C1 Nb1 Ta1 in P3m1 was studied in LDA, where its ΔH$_f$ equals -0.58 eV/atom. Mo1 O6 Re1 in P6/mmm was studied in PBEsol (remark: doubtful), where its ΔH$_f$ equals -1.79 eV/atom. NiZnN2Cl2 in Amm2 was studied in PBE (remark: doubtful: it includes the strain energy of another functional's geometry), where its ΔH$_f$ equals 0.29 eV/atom. Co1 Ni2 W1 in Pmmm was studied in rev-vdW-DF2 (remark: not the ground state; doubtful: it includes the strain energy of another functional's geometry), where its ΔH$_f$ equals 0.05 eV/atom. Within vdW-DF-C09, Ga2 S5 Zn2 in P$\bar{3}$m1 is found to have a ΔH$_f$ of -0.85 eV/atom. Ge2 Si2 Ta1 Zr1 in C2 was studied in optB88-vdW, where its ΔH$_f$ equals -0.30 eV/atom. Within PBE, Hg2 Se1 Te1 in P3m1 (remark: doubtful) is found to have a ΔH$_f$ of -0.20 eV/atom. Cu2 Mg1 Te3 in P3m1 was studied in PET-OMAD-S (machine-learned potential), where its ΔH$_f$ equals -0.19 eV/atom. Within LDA, Hg3 S5 Se1 Zn3 in P3m1 (remark: doubtful: it includes the strain energy of another functional's geometry) is found to have a ΔH$_f$ of -0.54 eV/atom. Al1 Co1 in Cm was studied in LDA (remark: doubtful), where its ΔH$_f$ equals -0.45 eV/atom. Experiment gives Al1 Co1 (B2, Pm-3m) a formation enthalpy of -108.4 kJ/mol. As1 Cu1 Te1 in Pnma was studied in r²SCAN+rVV10 (remark: doubtful: it includes the strain energy of another functional's geometry), where its ΔH$_f$ equals -0.05 eV/atom. Within TPSS, Li1 Na1 S2 in P3m1 (remark: doubtful: it includes the strain energy of another functional's geometry) is found to have a ΔH$_f$ of -0.92 eV/atom. Pt3 S6 Se2 Sn1 in P3m1 was studied in PBE+D3(BJ), where its ΔH$_f$ equals -0.44 eV/atom. Mn3 Si1 W2 in P6$_3$/mmc (spins ferromagnetic) was studied in AM05, where its ΔH$_f$ equals -0.31 eV/atom. Within LDA, Al3 Co4 Fe1 in P4/mmm (remark: doubtful: it includes the strain energy of another functional's geometry) is found to have a ΔH$_f$ of -0.45 eV/atom. Within SevenNet-l3i5 (machine-learned potential), η-Hf$_3$N$_2$ in R$\bar{3}$m is found to have a ΔH$_f$ of -1.51 eV/atom. Within RPBE, Lu1 O3 Sc1 in P$\bar{3}$m1 (remark: doubtful: it includes the strain energy of another functional's geometry) is found to have a ΔH$_f$ of -3.29 eV/atom. BaTaS3 in P63/mmc was studied in PBE, where its ΔH$_f$ equals -1.51 eV/atom. Ga1 In1 N2 in R3m was studied in revPBE (remark: doubtful: it includes the strain energy of another functional's geometry), where its ΔH$_f$ equals 0.04 eV/atom. Within PBE, Na2 O6 Sb1 Ta1 in R$\bar{3}$ is found to have a ΔH$_f$ of -2.12 eV/atom. Within PBE, Mo1 O4 W1 in P$\bar{4}$2$_1$m is found to have a ΔH$_f$ of -1.90 eV/atom. Ag1 Cs1 O1 in Cmcm was studied in MACE-MPA-0 (machine-learned potential), where its ΔH$_f$ equals -0.85 eV/atom. C4 Ga3 Ru1 in Immm was studied in PBEsol, where its ΔH$_f$ equals 0.76 eV/atom. Au2 In3 in C2/m was studied in PBEsol, where its ΔH$_f$ equals -0.12 eV/atom.